PET-OMat-S (machine-learned potential) run on trigonal AlGaInAs3 (P3m1) finished: lowest optical phonon at the zone centre (negative if imaginary) = 44.09 cm⁻¹
PET-OMat-S (machine-learned potential) run on orthorhombic RhCoRu2 (Pmm2) (remark: not the ground state) finished: lowest optical phonon at the zone centre (negative if imaginary) = 120.0 cm⁻¹
MS2 run on cubic MgCe (Pm-3m), +2.4% [001] uniaxial strain finished: lowest optical phonon at the zone centre (negative if imaginary) = 227.0 cm⁻¹
Tersoff (force field) run on tetragonal SiGe5 (I-4m2), pressure: 4.5 GPa finished: lowest optical phonon at the zone centre (negative if imaginary) = 130.2 cm⁻¹
PET-OMAD-S (machine-learned potential) run on trigonal HgSe (P3221) finished: lowest optical phonon at the zone centre (negative if imaginary) = 27.11 cm⁻¹
LAK run on MoS2, sheet, +4% biaxial strain in its plane finished: lowest optical phonon at the zone centre (negative if imaginary) = 264.3 cm⁻¹
DFT-LDA run on hcp Cu (P63/mmc), ε_biax = +2% in the (11-20) plane finished: lowest optical phonon at the zone centre (negative if imaginary) = 92.41 cm⁻¹
GFN1-xTB (tight binding) run on orthorhombic TiO2 (Pnma), +0.75% shear, axes [100] and [001] (remark: doubtful: it relaxed to a cell whose proportions differ from the given one's by over 8%) finished: lowest optical phonon at the zone centre (negative if imaginary) = 16.69 cm⁻¹